DFT results

ordered Mg0.5Hg0.5Te (No. 115), temperature: 300, mass of: Hg, mass: 112.4
functional: Boltzmann equation in r²SCAN+rVV10, with Hg's mass set to 112.4
relative coherence contribution to the lattice thermal conductivity at room temperature (BTE, r2SCAN, one element's mass changed): 4.47 %
r2SCAN BTE 4ph share of heat-carrying phonon scattering at room temperature with mass substitution on one element: 39.0 %
Λ50 at room temperature (phonon BTE, r2SCAN, mass of one element changed): 13.9 nm
κL along a at room temperature (BTE, r2SCAN, one element's mass modified): 1.57 W/(m·K)
κL along b at room temperature (r2SCAN, phonon BTE, modified mass for one element): 1.57 W/(m·K)
κph ∥ c (300 K, phonon BTE, DFT-r2SCAN, modified mass for one element): 1.25 W/(m·K)

hexagonal GaTe
functional: r²SCAN
r2SCAN electron-phonon coupling constant λ at a doping of 0.1 electrons per atom: 1.07
logarithmic average phonon frequency ω_log at a doping of 0.1 electrons per atom in r2SCAN: 7.1 meV
anisotropic Tc at a doping of 0.1 electrons per atom (r2SCAN): 6.5 K
r2SCAN superconducting Tc for n-type doping of 0.1 electrons/atom: 6.4 K

YTa3O9 (No. 11)
functional: HSE
calculated min. direct gap: 5.09 eV
calculated Eg^SOC: 4.89 eV

C6O3N6 (P212121)
functional: r²SCAN+rVV10
volume per atom: 14 Å³/atom

TlBS2 (No. 166)
functional: r²SCAN
G: 12 GPa
E-modulus: 30 GPa

maricite-type AgMnVO4
functional: r²SCAN+U
crystallographic density Dx: 5.26 g/cm3
decomposition energy (negative if stable): 11 meV atom⁻¹

Ag2GaBO4 (Pc)
functional: r²SCAN+rVV10
B0: 142 GPa

scheelite-type YAsO4 (I41/a)
functional: r²SCAN
κL along a at room temperature (BTE, r2SCAN): 12.96 W/(m·K)
BTE-calculated b-direction phonon thermal conductivity κph at room temperature in r2SCAN: 12.96 W/(m·K)
phonon thermal conductivity along the c axis at room temperature from r2SCAN Boltzmann transport calculations: 8.88 W/(m·K)
phonon MFP at 50% of cumulative κL at room temperature from the Boltzmann transport equation with r2SCAN: 29.3 nm
mean κ_lat at room temperature with no phonon–isotope scattering (r2SCAN phonon BTE): 11.61 W/(m·K)
τ_4ph⁻¹/τ_tot⁻¹ for heat-carrying modes (r2SCAN-BTE, T = 300 K): 2.8 %